Calculated properties

Crystal & System & Theory & Remark & Result \\
\hline
chlorine–selenium neutral-atom pair in isolation & head-on impact, CM-frame energies, lowest electronic state obtained & scalar-relativistic r²SCAN & not checked against measurements & closest-approach distance at 1 eV 1.674 angstrom; closest-approach distance at 3 eV 1.607 angstrom; closest-approach distance at 10 eV 1.463 angstrom; closest-approach distance at 30 eV 1.271 angstrom; closest-approach distance at 100 eV 1.009 angstrom; closest-approach distance at 300 eV 0.747 angstrom \\
an isolated pair of neutral Si and Tc atoms & lowest electronic state found, head-on collision, by centre-of-mass energy & scalar-relativistic Hartree-Fock & not checked against measurements & closest-approach distance at 1 eV 1.889 angstrom; closest-approach distance at 3 eV 1.766 angstrom; closest-approach distance at 10 eV 1.530 angstrom; closest-approach distance at 30 eV 1.289 angstrom; closest-approach distance at 100 eV 1.013 angstrom; closest-approach distance at 300 eV 0.765 angstrom \\
sulfur–rubidium neutral-atom pair in isolation & head-on impact, CM-frame energies, lowest electronic state obtained & scalar-relativistic MP2 & not checked against measurements & closest-approach distance at 1 eV 2.000 angstrom; closest-approach distance at 3 eV 1.871 angstrom; closest-approach distance at 10 eV 1.629 angstrom; closest-approach distance at 30 eV 1.342 angstrom; closest-approach distance at 100 eV 1.052 angstrom; closest-approach distance at 300 eV 0.776 angstrom \\
fluorine–antimony neutral-atom pair in isolation & head-on impact, CM-frame energies, lowest electronic state obtained & scalar-relativistic ωB97M-V & not checked against measurements & closest-approach distance at 1000 eV 0.4856 angstrom; closest-approach distance at 3000 eV 0.3172 angstrom \\
palladium–tantalum neutral-atom pair in isolation & head-on impact, CM-frame energies, lowest electronic state obtained & scalar-relativistic MP2 & not checked against measurements & closest-approach distance at 300 eV 0.946 angstrom; closest-approach distance at 1000 eV 0.720 angstrom; closest-approach distance at 3000 eV 0.531 angstrom \\
neon–cadmium neutral-atom pair in isolation & head-on impact, CM-frame energies, lowest electronic state obtained & scalar-relativistic Hartree-Fock & not checked against measurements & closest-approach distance at 1000 eV 0.4927 angstrom; closest-approach distance at 3000 eV 0.3234 angstrom \\
strontium–cadmium neutral-atom pair in isolation & head-on impact, CM-frame energies, lowest electronic state obtained & scalar-relativistic MP2 & not checked against measurements & closest-approach distance at 3000 eV 0.4808 angstrom \\
iodine–platinum neutral-atom pair in isolation & head-on impact, CM-frame energies, lowest electronic state obtained & scalar-relativistic ωB97M-V & not checked against measurements & closest-approach distance at 300 eV 1.025 angstrom; closest-approach distance at 1000 eV 0.769 angstrom; closest-approach distance at 3000 eV 0.566 angstrom \\
an isolated pair of neutral C and Sn atoms & lowest electronic state found, head-on collision, by centre-of-mass energy & scalar-relativistic MP2 & not checked against measurements & closest-approach distance at 1 eV 1.516 angstrom; closest-approach distance at 3 eV 1.445 angstrom; closest-approach distance at 10 eV 1.298 angstrom; closest-approach distance at 30 eV 1.099 angstrom; closest-approach distance at 100 eV 0.846 angstrom; closest-approach distance at 300 eV 0.634 angstrom \\
silicon–zinc neutral-atom pair in isolation & head-on impact, CM-frame energies, lowest electronic state obtained & scalar-relativistic ωB97M-V & not checked against measurements & closest-approach distance at 1 eV 1.841 angstrom; closest-approach distance at 3 eV 1.685 angstrom; closest-approach distance at 10 eV 1.440 angstrom; closest-approach distance at 30 eV 1.172 angstrom; closest-approach distance at 100 eV 0.895 angstrom; closest-approach distance at 300 eV 0.687 angstrom \\
silicon–gallium neutral-atom pair in isolation & head-on impact, CM-frame energies, lowest electronic state obtained & scalar-relativistic MP2 & not checked against measurements; less sure, as one determinant describes the pair poorly & closest-approach distance at 300 eV 0.690 angstrom \\
carbon–sulfur neutral-atom pair in isolation & head-on impact, CM-frame energies, lowest electronic state obtained & scalar-relativistic LDA & not checked against measurements & closest-approach distance at 1 eV 1.131 angstrom; closest-approach distance at 3 eV 1.104 angstrom; closest-approach distance at 10 eV 1.034 angstrom; closest-approach distance at 30 eV 0.913 angstrom; closest-approach distance at 100 eV 0.706 angstrom; closest-approach distance at 300 eV 0.4805 angstrom \\
boron–vanadium neutral-atom pair in isolation & head-on impact, CM-frame energies, lowest electronic state obtained & scalar-relativistic ωB97M-V & not checked against measurements & closest-approach distance at 1 eV 1.370 angstrom; closest-approach distance at 3 eV 1.269 angstrom; closest-approach distance at 10 eV 1.092 angstrom; closest-approach distance at 30 eV 0.903 angstrom; closest-approach distance at 100 eV 0.692 angstrom; closest-approach distance at 300 eV 0.4966 angstrom \\
an isolated pair of neutral Sn and Cs atoms & lowest electronic state found, head-on collision, by centre-of-mass energy & scalar-relativistic CCSD(T) & not checked against measurements & closest-approach distance at 1 eV 2.547 angstrom; closest-approach distance at 3 eV 2.299 angstrom; closest-approach distance at 10 eV 1.968 angstrom; closest-approach distance at 30 eV 1.648 angstrom; closest-approach distance at 100 eV 1.298 angstrom; closest-approach distance at 300 eV 1.017 angstrom \\
iron–cobalt neutral-atom pair in isolation & head-on impact, CM-frame energies, lowest electronic state obtained & scalar-relativistic r²SCAN & not checked against measurements; r2SCAN's free Co atom has a configuration that isn't the lowest in CCSD(T) & closest-approach distance at 1 eV 1.557 angstrom; closest-approach distance at 3 eV 1.473 angstrom; closest-approach distance at 10 eV 1.314 angstrom; closest-approach distance at 30 eV 1.119 angstrom; closest-approach distance at 100 eV 0.906 angstrom; closest-approach distance at 300 eV 0.707 angstrom \\
argon–bromine neutral-atom pair in isolation & head-on impact, CM-frame energies, lowest electronic state obtained & scalar-relativistic PBE0 & not checked against measurements & closest-approach distance at 1000 eV 0.532 angstrom; closest-approach distance at 3000 eV 0.3577 angstrom \\